Calculated properties

When HfAu4Ga (Cmmm) is calculated with r2SCAN, the formation enthalpy is -0.37 eV per atom. When TbRh3B (Pm-3m) is calculated with r2SCAN, the 450 nm reflectance is 63 %, the 550 nm reflectance is 53 %, the 633 nm reflectance is 54 % and the 650 nm reflectance is 54 %. We ran r2SCAN+rVV10 shifted to the HSE06 gap on NpCs₂I₄Cl₂ (C2/m) and found that its n(0) is 1.94, its ε∞ is 3.75, its index of refraction n for 589 nm light is 2.03, its long-wavelength Δn is 0.112, its optical birefringence at 589 nm is 0.169 and its absorption threshold for vertical transitions at α = 1 μm⁻¹ is 2.58 eV. We ran r2SCAN on TcFr₂F₆ (P3̄m1) and found that its mean atomic spin moment of technetium including its induced spin density is 3 μB. We ran r2SCAN on TaSeO₅ (P1) and found that its C24 is -20.1 GPa, its C25 is -7.2 GPa, its C26 is 17.7 GPa, its C34 is 25.6 GPa, its C35 is 10.5 GPa and its C36 is 4.6 GPa. When UK₂AsS₅ (Cmc2₁) is calculated with r2SCAN+rVV10, the dNN(As–S) is 2.15 Å, the dNN(U–S) is 2.46 Å and the dNN(K–S) is 3.15 Å. When brownmillerite-type Co₂Sr₂O₅ (Ima2) is calculated with r2SCAN+U, the worst-axis ρ0λ is 413 ×10⁻¹⁶ Ω m² and the degree of spin polarization of the current is -83 %. When UK₃Sb₂Se₆ (C2/m) is calculated with r2SCAN+rVV10, the splitting between the top valence band and the next same-spin band is 0.06 eV.